An O atom (bonded to 3 In and 1 Ga; 2.93 Å from the defect) at interstitial H (charge +1; as a hydroxyl; nearest metals In at 2.5 Å, Ga at 2.5 Å, Zn at 2.5 Å, In at 2.5 Å and In at 3.0 Å) in InGaZnO4 in the amorphous state was studied in LAK on r2SCAN geometries (remark: such values missed their lab check; a learned potential made the glass; the sign means little, as η is near 1), where its NQCC C_Q for ¹⁷O equals 1.59 MHz. An O atom (bonded to 2 In and 1 Zn; 3.53 Å from the defect) at an O vacancy (charge +2; the missing O was bonded to 2 In and 1 Zn; nearest metals Zn at 2.0 Å, In at 2.4 Å, In at 2.6 Å, In at 3.1 Å and Zn at 3.1 Å) in a-In–Ga–Zn–O with cation ratio In:Ga:Zn = 4:2:3 was studied in HSE06 on r2SCAN geometries (remark: such values missed their lab check; a learned potential made the glass), where its NQCC C_Q for ¹⁷O equals 4.59 MHz. Within DFT-r2SCAN, an O atom (bonded to 1 In and 3 Ga at 1.85 to 2.36 Å) in amorphous In-Ga-Zn oxide (In:Ga:Zn = 2:2:1) (defect-free, quenched sample 5) (remark: such values missed their lab check; a learned potential made the glass) is found to have a NQCC C_Q for ¹⁷O of 2.94 MHz and an EFG asymmetry parameter η of 0.70. Within DFT-r2SCAN, an O atom (bonded to 4 In; 3.21 Å from the defect) at interstitial H (charge -1; as H on metal; nearest metals Ga at 1.5 Å, In at 2.3 Å, In at 2.9 Å, In at 3.1 Å and In at 3.3 Å) in amorphous In-Ga-Zn oxide (In:Ga:Zn = 2:1:1) (remark: such values missed their lab check; a learned potential made the glass; usually not the lowest form at this charge; includes a lasting rearrangement of the glass) is found to have a NQCC C_Q for ¹⁷O of 2.88 MHz and an EFG asymmetry parameter η of 0.89. An O atom (bonded to 2 In and 2 Zn; 2.68 Å from the defect) at an O vacancy holding two H (charge +2; as one H on metal and a hydroxyl; the missing O was bonded to 1 In and 3 Zn; nearest metals In at 2.0 Å, Zn at 2.1 Å, Zn at 2.3 Å, Zn at 2.8 Å and Zn at 3.1 Å) in a-In–Ga–Zn–O with cation ratio In:Ga:Zn = 3:1:1 was studied in LAK on r2SCAN geometries (remark: such values missed their lab check; a learned potential made the glass), where its NQCC C_Q for ¹⁷O equals 4.83 MHz. Within r2SCAN with semicore states, an O atom (bonded to 1 In and 3 Zn at 1.93 to 2.22 Å) in a-In-Zn-O (cation ratio In:Zn = 1:2) (pristine structure from quench run 1) (remark: such values missed their lab check; a learned potential made the glass) is found to have a NQCC C_Q for ¹⁷O of 1.99 MHz.